Simulation summary

We ran PBE+D3 on LiCuS (1 0 1) (P42/mmc) (9.5 Å thick layer) (remark: doubtful: it includes the strain energy of another functional's geometry) and found that its surface energy γ is 0.81 J/m2.

When zinc-blende AlP (F-43m) is calculated with PBEsol, the volume is 20.4 Å³ per atom.